Simulation summary

crystal & system & method & magnitude of the imaginary vibrational frequency [1/cm] & Hirshfeld group charge Q of the atoms originating from the first reactant [e] \\
\hline
GeCl$_4$ + Ga(CH$_3$)$_3$ → GeCl$_3$CH$_3$ + Ga(CH$_3$)$_2$Cl TS (ligand exchange, gas phase) & on the singlet potential energy surface & ωB97X-D3(BJ) & 164 & -0.04 \\